Calculated properties

Crystal & System & Theory & Remark & Result \\
\hline
borophosphosilicate glass (BPSG) with 3 B and 2 P atoms per 14 Si atoms (Si28B6P4O75 cell) & reaction P-O + H2 → P-H + H-O of one molecule with one P-O bond, for one 1.56 Å P–O bond chosen for a low-energy transition state, attacked P bonded to 4 O, leaving O bonded to 1 P and 1 Si with a bond angle of 152° & transition-state theory on r²SCAN+rVV10 & not checked against measurements; the glass is a bond-switching model; other bonds change too; the highest of 3 saddles; the H passes by way of another atom; rough, as the saddle's unstable mode wasn't resolved; a higher saddle may lie on the way; no tunnelling or back reaction & log10 of the pre-exponential factor in s⁻¹ at 900 °C, including the zero-point contribution 12.0 \\
amorphous Sc2O3 & reaction Sc-O + H2O → Sc-OH + H-O of one molecule with one Sc-O bond, at one 2.11 Å bond picked for a low transition state and for a low product, with the attacked Sc bonded to 6 O, and the leaving O to 4 Sc at angles of 101°, 104° and 113° to the bond & transition-state theory on r²SCAN+rVV10 & not checked against measurements; a learned potential made the glass; the attacked bond doesn't fully break; no tunnelling or back reaction & log10 of the pre-exponential factor in s⁻¹ at 25 °C, including the zero-point contribution 13.8; log10 of the pre-exponential factor in s⁻¹ at 400 °C, including the zero-point contribution 13.4; log10 of the pre-exponential factor in s⁻¹ at 900 °C, including the zero-point contribution 13.4 \\